{"formula": "hydroxylated α-Al₂O₃(0001) termination with 15.3 μ-OH/nm²", "case": "C atom (in C4H10Ga; bonded to 2 H, C and Ga; one of 2 alike) of the adsorbed product of the step O-H* + GaEt3 → O-GaEt2* + C2H6, coverage 0.73 × 10¹⁴ cm⁻²", "xc": "HSE06 ΔSCF on r2SCAN+rVV10 geometries", "remark": "not checked against measurements; the product may have lower forms", "core-level C 1s binding-energy shift (relative to C bonded to 2 H, C and Ga in gaseous GaEt3) [eV]": -1.33}
{"formula": "hydroxylated bixbyite Y2O3(111), with 3.1 bridging OH per nm²", "case": "C atom (in C2H5Zn; bonded to 2 H, C and Zn) of the adsorbed product of the step O-H* + ZnEt2 → O-ZnEt* + C2H6, coverage 0.52 per nm²", "xc": "r2SCAN ΔSCF on r2SCAN+rVV10 geometries", "remark": "not checked against measurements; the product may have lower forms", "core-level C 1s binding-energy shift (relative to C bonded to 2 H, C and Zn in gaseous ZnEt2) [eV]": -1.42, "initial-state part of the C 1s shift (relative to C bonded to 2 H, C and Zn in gaseous ZnEt2) [eV]": -0.45, "final-state (screening) part of the C 1s shift (relative to C bonded to 2 H, C and Zn in gaseous ZnEt2) [eV]": -0.97}